Calculated properties

- ordered Hf0.5Zr0.5OSe [Pmm2], P = 6 GPa: DFT-PBEsol (remark: without LO-TO splitting) ω_max(Γ) 544 cm^-1
- ordered AuIn0.25Ga0.25Al0.5S2 [Amm2]: PET-OMat-S+D3(BJ) (machine-learned potential) (remark: without LO-TO splitting) ω_max(Γ) 443 cm^-1
- BaPbO2 [P4/mmm]: hybrid DFT (HSE06) (remark: without LO-TO splitting) ω_max(Γ) 271 cm^-1
- Nb2GaAl3 [R-3m]: HSE03 (remark: without LO-TO splitting) ω_max(Γ) 538 cm^-1